DFT results

compound & case & method & remark & result \\
\hline
InGaZnO₄ in a low-density amorphous state at 4.75 g/cm³ & O atom (of a hydroxyl; neighbours Ga at 1.94 Å (which has 4 O), Zn at 2.07 Å (4 O), Zn at 2.44 Å (5 O); H at 0.990 Å; 0.99 Å from the defect) at interstitial H (charge -1; as a hydroxyl; nearest metals Ga at 2.4 Å, Ga at 2.5 Å, Zn at 2.5 Å, Zn at 3.2 Å and In at 3.4 Å) & HSE06 ΔSCF on r2SCAN geometries & a learned potential made the glass; metals trap two of the electrons, and in HSE06 such forms are almost never as stable as charge +1; includes a lasting rearrangement of the glass; without the cell's charged background, about 0.2 eV higher per unit of positive charge & O 1s core-level binding energy shift relative to the O average in the defect-free film 1.54 eV \\
amorphous SiO₂ surface at a coverage of 4.1 OH per nm² & O atom (in CH2O; bonded to C, and to Si of the surface) of reacted HCHO (inserted into a surface Si-O bond), surface concentration Γ = 0.69 nm⁻² & HSE06 ΔSCF on r2SCAN+rVV10 geometries & not checked against measurements; one small patch, and a learned potential made the glass; the surface is metastable, as it has a lower form; other products may be lower & ΔBE(O 1s) vs. O bonded to C in HCHO(g) -0.96 eV \\
pristine p(2×2)-reconstructed Ge(100) with buckled dimers & O atom (bonded to Mo) of intact adsorbed MoO2Cl2, surface concentration Γ = 0.78 nm⁻² & PBEsol ΔSCF on r2SCAN+rVV10 geometries & not checked against measurements; less sure, as electrons probably drifted into a level that the hole pulls down & ΔBE(O 1s) vs. O bonded to Mo in MoO₂Cl₂(g) -2.71 eV \\
amorphous HfO2 on amorphous Al2O3 & O atom (bonded to 3 Hf at 2.04 to 2.36 Å; 4.7 Å from the defect's centre; 3.3 Å into the amorphous HfO2 from the interface) at an O vacancy (charge 0; 4.1 Å into the amorphous HfO2 from the interface) in a stack & PBEsol ΔSCF on HSE06 geometries & atoms' shifts narrowly missed their lab check; one small model of the interface & O 1s chemical shift from the average binding energy in the bulk-like region of the amorphous HfO₂ in the absence of the defect -0.35 eV; initial-state (IS) core-level shift ΔE_IS of O 1s, with the mean binding energy inside the defect-free amorphous HfO₂ taken as zero -0.23 eV; ΔBE(O 1s), final-state component, w.r.t. avg. BE inside defect-free a-HfO₂ -0.12 eV \\
amorphous Ga2O3 & O atom (neighbours Ga at 1.95 Å (which has 3 O), Ga at 1.97 Å (5 O), Ga at 2.00 Å (4 O), Ga at 2.10 Å (5 O); 2.22 Å from the defect) at an O vacancy (charge 0; the missing O was bonded to 3 Ga; nearest metals Ga at 1.6 Å, Ga at 1.6 Å, Ga at 1.9 Å, Ga at 3.4 Å and Ga at 3.5 Å) & LAK ΔSCF on r2SCAN geometries & not checked against measurements; a learned potential made the glass & O 1s core-level binding energy shift relative to the O average in the defect-free film 0.69 eV \\
hydroxyl-covered monoclinic HfO₂(1̄11) with OH densities of 2.3 nm⁻² (terminal) and 2.3 nm⁻² (bridging) & O atom (in C2H7HfO3; bonded to C and Hf, and to Hf of the surface; one of 2 alike) of the adsorbed product of the step O-Hf(OMe)3* + H2O → O-Hf(OH)(OMe)2* + MeOH (earlier: Hf(OMe)4 monomer binds at O-H and loses OMe as MeOH), surface concentration Γ = 0.76 nm⁻² & HSE06 ΔSCF on r2SCAN+rVV10 geometries & not checked against measurements; the product may have lower forms & O 1s CLS vs. the central O of C–O–Hf in gaseous Hf(OMe)4 0.07 eV \\